DFT results

Within r²SCAN, PbCrSeO6 [C2] is found to have a d_NN(Se–O) of 1.79 angstrom, a d_NN(Cr–O) of 1.83 angstrom and a d_NN(Pb–O) of 2.50 angstrom.
YNbAsO [P4/nmm] was studied in r²SCAN, where its d_NN(Y–O) equals 2.25 angstrom and its d_NN(Nb–As) equals 2.66 angstrom.
Within r²SCAN, ZrMo [Imma] is found to have a minimum Mo–Mo interatomic distance of 2.61 angstrom and a d_NN(Zr–Mo) of 2.91 angstrom.
Within r²SCAN, LaHfZrN3 [P21/m] is found to have a d_NN(Hf–N) of 2.18 angstrom, a d_NN(Zr–N) of 2.23 angstrom and a d_NN(La–N) of 2.61 angstrom.
Within r²SCAN, CmCr2B6 [Immm] is found to have a minimum B–B interatomic distance of 1.75 angstrom, a d_NN(Cr–B) of 2.11 angstrom and a shortest Cm–B bond length of 2.80 angstrom.
Ba2CaRhO6 [Fm-3m] was studied in r²SCAN, where its d_NN(Rh–O) equals 1.92 angstrom, its d_NN(Ca–O) equals 2.25 angstrom and its d_NN(Ba–O) equals 2.96 angstrom.
Within r²SCAN, ScAu8Zn4 [I4/mmm] is found to have a d_NN(Au–Zn) of 2.66 angstrom and a d_NN(Sc–Au) of 2.88 angstrom.
LiAmTi2O6 [Pmc21] was studied in r²SCAN, where its d_NN(Ti–O) equals 1.83 angstrom, its d_NN(Li–O) equals 2.06 angstrom and its d_NN(Am–O) equals 2.34 angstrom.
Within r2SCAN+rVV10, Zr2PSe2 [R-3m] is found to have a d_NN(Zr–P) of 2.64 angstrom and a d_NN(Zr–Se) of 2.69 angstrom.
Within r2SCAN+rVV10, TbTeI [Pmmn] is found to have a d_NN(Tb–I) of 3.04 angstrom and a d_NN(Tb–Te) of 3.06 angstrom.
Within r²SCAN, ZrRh2IrB [P4/mmm] is found to have a d_NN(Ir–B) of 2.06 angstrom, a d_NN(Rh–B) of 2.06 angstrom and a d_NN(Zr–Rh) of 2.91 angstrom.
CsKZrSe3 [C2/c] was studied in r2SCAN+rVV10, where its d_NN(Zr–Se) equals 2.50 angstrom, its d_NN(K–Se) equals 3.12 angstrom and its d_NN(Cs–Se) equals 3.67 angstrom.
LaGa3(BO3)4 [R32] was studied in r²SCAN, where its d_NN(B–O) equals 1.36 angstrom, its d_NN(Ga–O) equals 1.92 angstrom and its d_NN(La–O) equals 2.43 angstrom.
Within r²SCAN, W2CoNi6 [C2/m] is found to have a d_NN(W–Ni) of 2.48 angstrom, a d_NN(W–Co) of 2.49 angstrom and a minimum Ni–Ni interatomic distance of 2.51 angstrom.
Within r²SCAN, Zr12TiZn3 [P4/mmm] is found to have a minimum Zr–Zr interatomic distance of 3.05 angstrom, a d_NN(Zr–Zn) of 3.06 angstrom and a d_NN(Zr–Ti) of 3.09 angstrom.
delafossite silver chromite was studied in r2SCAN+U, where its d_NN(Cr–O) equals 1.99 angstrom and its d_NN(Ag–O) equals 2.10 angstrom.